First-principles data

Trimethylindium adsorbed on a full inhibitor layer of aniline (bound by aniline + OH* → C6H6N* + H2O; 4.5 per nm²), less one molecule per cell, on a-Al₂O₃ with a surface OH coverage of 7.2 per nm² (surface cell area 1.11 nm², p = 10 Pa) was studied in transition-state theory on r2SCAN+rVV10 (remark: not checked against measurements; one patch of a glass that a learned potential made; the slab has a lower form; with estimated vibrations), where its log10 of the equilibrium fractional coverage by the intact molecule, ignoring reactions (250 °C) equals -5.1. The reaction MoOCl4 → MoOCl4(Cl)* (in which the surface's Si-Cl bond parts, with what it took from the surface in brackets) on alpha-cristobalite SiO₂(101) with a surface Cl concentration of 4.9 atoms nm⁻² (cell footprint 1.63 nm²) was studied in r2SCAN+rVV10 (remark: this method missed its lab check on barriers), where its activation barrier (from the adsorbed state) equals 1.41 eV and its transition-state energy (relative to the separated reactants) equals 0.92 eV. Bis(cyclopentadienyl)nickel adsorbed on a full inhibitor layer of (dimethylamino)trimethylsilane (bound by SiMe3(NMe2) → SiC5H14N* + ½ H2; 1.9 per nm²) on clean Ru(0001) surface (cell footprint 1.57 nm²) was studied in transition-state theory on r2SCAN+rVV10 (remark: not checked against measurements; with estimated vibrations), where its Arrhenius activation energy of molecular desorption (250 °C) equals 0.40 eV, its log10 of the prefactor of molecular desorption in s⁻¹ (250 °C) equals 16.7, its log10 of the rate constant of molecular desorption in s⁻¹ (150 °C) equals 11.8 and its log10 of the rate constant of molecular desorption in s⁻¹ (250 °C) equals 12.8. Within transition-state theory on r2SCAN+rVV10, the reaction RuCpEt(CO)2 → Ru(C5H5)Et(CO)* + CO (RuCpEt(CO)2 = dicarbonyl(cyclopentadienyl)(ethyl)ruthenium) on wurtzite CoO(0001) with 5.7 bridging OH per nm² (a model of cobalt's native oxide) (1.40 nm² cell, gas at 10 Pa) (remark: this method missed its lab check on sticking probabilities; a higher saddle may lie on the way; with estimated vibrations) is found to have a log10 of the prefactor of the reaction from the adsorbed state in s⁻¹ (250 °C) of 11.9 and a log10 of the rate constant of the reaction from the adsorbed state in s⁻¹ (250 °C) of -4.8. Within HSE06-D3(BJ)//r2SCAN+rVV10, the reaction HfCl4 → HfCl3* + Cl* at a full inhibitor layer of benzotriazole (bound by benzotriazole + OH* → C6H4N3* + H2O; 4.2 per nm²), less one molecule per cell, on a-HfO₂ with a surface OH coverage of 6.7 per nm² (cell footprint 1.19 nm²) (remark: not checked against measurements; one patch of a glass that a learned potential made; other bonds change too) is found to have a reaction energy (from the separated reactants to the adsorbed products) of -1.49 eV. Within r2SCAN+rVV10, tris(cyclopentadienyl)lanthanum adsorbed on a full inhibitor layer of aniline (bound by aniline → C6H6N* + ½ H2; 2.7 per nm²), less one molecule per cell, on clean W(110) surface (cell footprint 1.48 nm²) is found to have a shortest distance from the molecule's C to the surface's W of 2.15 Å, a height of the precursor's La above the undisturbed layer's top heavy atom of 2.1 Å and a net Bader charge of the adsorbed molecule of -1.20 e. The reaction [C4H9S]* + Ru(tmm)(CO)3 → [C4H9S]Ru(tmm)(CO)2* + CO (Ru(tmm)(CO)3 = tricarbonyl(trimethylenemethane)ruthenium) at a full inhibitor layer of butanethiol (bound by BuSH + NH2* → C4H9S* + NH3; 3.4 per nm²), less one molecule per cell, on Si(100)-(2×1) with one Si–NH₂ and one Si–H per dimer and all Si–NH₂ sites along the same edge of the row (cell footprint 1.18 nm²) was studied in rev-vdW-DF2//r2SCAN+rVV10 (remark: not checked against measurements), where its reaction energy (from the separated reactants to the adsorbed products) equals 1.01 eV. The reaction Mo(NtBu)2(NMe2)* + H2 → MoH(NtBu)2* + HNMe2 (with further changes of bonds) on O-Mo(NtBu)2(NMe2)* on amorphous TiO₂ (4.1 OH nm⁻²) formed from (tBuN)2(NMe2)2Mo and O-H* by HNMe2 elimination (surface cell area 1.46 nm², p = 10 Pa) was studied in transition-state theory on ωB97M-V//r2SCAN+rVV10 (remark: not checked against measurements; one patch of a glass that a learned potential made; other bonds change too; the precursor's own reaction is doubtful), where its Arrhenius activation energy of the reaction from the adsorbed state (250 °C) equals 0.43 eV, its log10 of the rate constant of the reaction from the adsorbed state in s⁻¹ (250 °C) equals 7.1, its log10 of the reverse rate constant in s⁻¹ (250 °C) equals 1.5, its Arrhenius activation energy of desorption of the gaseous product (250 °C) equals 0.99 eV, its log10 of the rate constant of desorption of the gaseous product in s⁻¹ (250 °C) equals 7.8 and its log10 of the reaction probability per collision (250 °C) equals -5.9. The reaction O-H* + Mo(NtBu)2(NMe2)2 → O-Mo(NtBu)(NHtBu)(NMe2)2* (Mo(NtBu)2(NMe2)2 = bis(tert-butylimido)bis(dimethylamido)molybdenum) on disordered RuO2 layer on Ru(0001), with 3.8 OH per nm² (a model of ruthenium's native oxide) (1.57 nm² cell) was studied in r2SCAN+rVV10 (remark: one patch of a glass that a learned potential made), where its length of the new H-N bond in the product equals 1.02 Å and its length of the new Mo-O bond in the product equals 2.13 Å. The reaction Si(OH)(OtBu)3 → Si(OH)(OtBu)2* + OtBu* (Si(OH)(OtBu)3 = tris(tert-butoxy)(hydroxy)silane) at a full inhibitor layer of butanethiol (bound by BuSH → C4H9S* + ½ H2; 5.9 per nm²), less one molecule per cell, on clean Mo(110) surface (surface cell area 1.54 nm², p = 10 Pa) was studied in transition-state theory on rev-vdW-DF2//r2SCAN+rVV10 (remark: not checked against measurements; a structure isn't fully relaxed; a surface atom is drawn up, over an unknown barrier; from a constrained structure, not a true saddle; the final products' energy is unknown; the inhibitors move aside, over an unknown barrier; with estimated vibrations), where its log10 of the net rate per site in s⁻¹, ignoring competing reactions (150 °C) equals -98.2, its log10 of the net rate per site in s⁻¹, ignoring competing reactions (250 °C) equals -80.2 and its log10 of the net rate per site in s⁻¹, ignoring competing reactions (350 °C) equals -67.9. The reaction MoO2Cl2 → MoO2Cl* + Cl* on bare NiSi(010), in the setting Pnma, whose b is the shortest axis (1.13 nm² cell) was studied in r2SCAN+rVV10 (remark: this method missed its lab check on barriers; a higher saddle may lie on the way; a structure isn't fully relaxed; includes a rearrangement of the surface; its electronic state is in doubt; the adsorbed molecule has a nearly broken bond; the path was followed in a higher electronic state; the saddle may be that of another motion; the slab has a lower form), where its activation barrier (from the adsorbed state) equals 1.67 eV. The reaction N-H* + HfCl4 → N-HfCl3* + HCl at a full inhibitor layer of octylphosphonic acid (bound by OctPO3H2 + NH2* → PC8H18O3* + NH3; 4.3 per nm²), less one molecule per cell, on amorphous Si3N4 with 4.3 NH2 and 4.3 NH per nm² (1.16 nm² cell) was studied in optB88-vdW//r2SCAN+rVV10 (remark: not checked against measurements; its edge-sharing tetrahedra may be unusually reactive; one patch of a glass that a learned potential made; the reference layer relaxed to a lower form; the slab has a lower form), where its transition-state energy (relative to the separated reactants) equals 1.30 eV, its activation barrier (from the adsorbed state) equals 1.79 eV, its shift of the transition-state energy by the inhibitor (inhibited less uninhibited surface, each at its best site) equals 2.52 eV, its reaction energy (from the separated reactants to the adsorbed products) equals 1.25 eV and its reaction energy (from the separated reactants to the separated products) equals 1.21 eV. H2O adsorbed on a full inhibitor layer of butanethiol (bound by BuSH + OH* → C4H9S* + H2O; 4.1 per nm²) on amorphous MoO3 with 4.1 OH per nm² (a model of molybdenum's native oxide) (1.46 nm² cell) was studied in r2SCAN+rVV10 (remark: one patch of a glass that a learned potential made), where its change in the cell's dipole moment on adsorption (positive if its positive end points outward) equals 0.01 e Å, its zero-point correction to the adsorption energy equals 0.09 eV and its harmonic entropy of adsorption (250 °C, 1 bar) equals -139 J/(mol K). Within transition-state theory on r2SCAN+rVV10, the reaction Ru(C6H6)(chd) → Ru(C6H6)* + chd (Ru(C6H6)(chd) = (benzene)(1,3-cyclohexadiene)ruthenium) on TiN(111) capped by 1 ML O in the next-layer N positions, with one in three O bearing H (surface cell area 0.93 nm², p = 10 Pa) (remark: this method missed its lab check on sticking probabilities; crowded by its periodic images; its electronic state is in doubt; with estimated vibrations) is found to have a log10 of the prefactor of the reaction from the adsorbed state in s⁻¹ (250 °C) of 13.3 and a log10 of the rate constant of the reaction from the adsorbed state in s⁻¹ (250 °C) of -12.6. Within r2SCAN+rVV10, MoCl5 adsorbed on a full inhibitor layer of (dimethylamino)trimethylsilane (bound by SiMe3(NMe2) → SiC5H14N* + ½ H2; 2.0 per nm²), less one molecule per cell, on clean Rh(111) surface (cell footprint 0.99 nm²) (remark: not checked against measurements; r2SCAN+rVV10's magnetism here may be an artefact) is found to have a molecular adsorption energy (negative if bound) of -4.48 eV. The reaction MoOCl3* + H2 → MoHOCl2* + HCl on (0001)-oriented AlN (uppermost Al sites ¾ NH₂, ¼ NH₃) with N-bound MoOCl₃ left by HCl elimination between MoOCl₄ and a surface N-H group (surface cell area 1.00 nm², p = 10 Pa) was studied in transition-state theory on r2SCAN+rVV10 (remark: not checked against measurements; the polar slab has an unscreened field; the precursor's own reaction is doubtful), where its log10 of the rate constant of desorption of the gaseous product in s⁻¹ (250 °C) equals 11.3 and its log10 of the reaction probability per collision (250 °C) equals -11.0.